Simulation summary

We ran PBE on the (130) facet of CrB (Cmcm, #63) (non-spin-polarized) and found that its work function φ is 4.88 eV. In the lab, CrB (Cmcm) shows a work function of 3.03 eV (298 K). We ran r2SCAN on the (112) surface of LaNi2Si2 (I4/mmm) (no spin) and found that its work function φ is 3.57 eV.